{"formula": "TaMo3Se3Te5", "sg": "P3m1", "xc": "optB88-vdW", "mean density of states in a window of roughly ±0.4 eV centred on EF [states/eV per atom]": 0.292}
{"formula": "CoPt2Ni8", "sg": "C2/m", "case": "-1% biaxial strain in the (010) plane", "xc": "r2SCAN meta-GGA", "mean density of states in a window of roughly ±0.4 eV centred on EF [states/eV per atom]": 1.058, "degree of spin polarisation around EF [%]": -69.83, "highest spin moment of any atom [Bohr magnetons]": 2.042}
{"formula": "Y2Mo2O7", "sg": "Fd-3m", "case": "at 5 GPa", "xc": "TM", "mean density of states in a window of roughly ±0.4 eV centred on EF [states/eV per atom]": 0.250, "degree of spin polarisation around EF [%]": 96.09, "highest spin moment of any atom [Bohr magnetons]": 1.704}
{"formula": "Co2PtSc", "sg": "P4/mmm, tetragonal", "case": "90° spin spiral", "xc": "DFT-LDA", "mean density of states in a window of roughly ±0.4 eV centred on EF [states/eV per atom]": 1.397, "highest spin moment of any atom [Bohr magnetons]": 0.782, "relative energy vs. the run started with all spins parallel [meV per Co atom]": 12.77}
{"formula": "Hf2MoN6Nb3", "sg": "Amm2, orthorhombic", "xc": "r2SCAN meta-GGA", "mean density of states in a window of roughly ±0.4 eV centred on EF [states/eV per atom]": 0.326}
{"formula": "Au8HfTiZn6", "sg": "Cmmm, orthorhombic", "case": "+2.4% uniaxial deformation along [100]", "xc": "mBEEF", "mean density of states in a window of roughly ±0.4 eV centred on EF [states/eV per atom]": 0.419}
{"formula": "B4CoCr6Fe", "sg": "Amm2, orthorhombic", "case": "biaxial ε∥ = -1.6%, (001) plane", "xc": "r2SCAN meta-GGA", "mean density of states in a window of roughly ±0.4 eV centred on EF [states/eV per atom]": 0.701, "E_strain [meV/atom]": 9.597, "average in-plane stress (tensile positive) [GPa]": -10.79}
{"formula": "AgLa4Se7", "sg": "C2/m, monoclinic", "xc": "DFT (PBEsol)", "mean density of states in a window of roughly ±0.4 eV centred on EF [states/eV per atom]": 0.083}
{"formula": "Mo2Re2S5Te3", "sg": "P3m1, trigonal", "xc": "mBEEF", "mean density of states in a window of roughly ±0.4 eV centred on EF [states/eV per atom]": 0.416}
{"formula": "C4Ge2Pb3Sn3", "sg": "Pmm2, orthorhombic", "xc": "r2SCAN+D3(BJ)", "mean density of states in a window of roughly ±0.4 eV centred on EF [states/eV per atom]": 0.139}
{"formula": "Ge2NiO8Pd", "sg": "Imm2, orthorhombic", "xc": "DFT (PBEsol)", "remark": "doubtful: the average over energy may be far from the value at the Fermi level itself, and can even change the other way", "mean density of states in a window of roughly ±0.4 eV centred on EF [states/eV per atom]": 0.355}
{"formula": "Ge3Ni6Sc4Sn", "sg": "Pm, monoclinic", "case": "at 4.5 gigapascals", "xc": "r2SCAN meta-GGA", "mean density of states in a window of roughly ±0.4 eV centred on EF [states/eV per atom]": 0.616}